At the r2SCAN+rVV10 level, a wurtzite-phase Al0.86B0.14N (0001) layer between two grounded N-terminated TaN (111) contacts (8 cation layers thick, ordered alloy with zigzag minority-cation chains, rock-salt TaN strained to match the film, single domain) (remark: not checked against measurements) shows a mean out-of-plane polar cation-anion offset in the bulk of 0.56 Å.
At the r2SCAN+rVV10 level, a ferroelectric Pca2_1 Hf0.5Zr0.5O2(001) film sandwiched between Mo(110) electrodes under short-circuit conditions (8 cation planes thick, ordered alloy, bcc Mo strained to the oxide's in-plane lattice, abrupt single-domain model, P relative to fluorite (cubic), top Mo electrode with its interface plane replaced by Ru, P toward the top interface) (remark: not checked against measurements) shows a mean out-of-plane polar cation-anion offset in the bulk of 0.29 Å.
At the r2SCAN+rVV10 level, the Pt(111)/w-Al0.67Sc0.33N(0001)/Pt(111) capacitor in short circuit (8 cation planes thick, ordered alloy with zigzag chains of the rarer cation, fcc Pt strained to fit the film, single domain, with 1/3 O added for each outermost cation at its top interface, polarized toward the top interface) (remark: not checked against measurements) shows a mean out-of-plane polar cation-anion offset in the bulk of 0.50 Å.
At the r2SCAN+rVV10 level, a polar Pca2_1 Hf0.5Zr0.5O2(001) slab between the Ti faces of two TiN(111) electrodes shorted together (8 cation planes thick, ordered alloy, rock-salt TiN strained to fit the film, single domain, polarization counted from cubic fluorite, with Si in place of all the outermost cations at its top interface, polarized away from the top interface) (remark: not checked against measurements; the film became distorted at an interface) shows a mean out-of-plane polar cation-anion offset in the bulk of 0.29 Å.
According to r2SCAN+rVV10, a wurtzite-phase Al0.67Sc0.33N (0001) layer between two grounded Ti-terminated TiN (111) contacts (8 cation planes thick, ordered alloy with zigzag chains of the rarer cation, rock-salt TiN strained to fit the film, single domain, with In in place of all the outermost cations at its top interface, polarized toward the top interface) (remark: not checked against measurements) has a mean out-of-plane polar cation-anion offset in the bulk of 0.50 Å.